Within DFT (PBE), the orthorhombic SnPd(010) surface (3.9 Å film) is found to have a work function of 4.39 eV.
Within PW91, the trigonal Al₂SrSi₂(101̄1) surface in P3̄m1 (6.5 Å film) is found to have a work function of 3.24 eV.
Within DFT (PBE), the (110) surface of alpha-WB in I41/amd (4.4 Å film) is found to have a work function of 4.66 eV.
the bct indium metal(001) surface (6.9 Å film) was studied in PW91, where its work function equals 4.09 eV. When In (tetragonal, In type, I4/mmm) is measured, the work function is 4.08 eV.